Computed values

tetragonal NiPZr₄ [No. 124] / r²SCAN / density: 6.78 g/cm³ / energy above competing phases: 84 meV/atom / cohesive energy: 5.83 eV/atom / states at Fermi level: 0.84 per eV per atom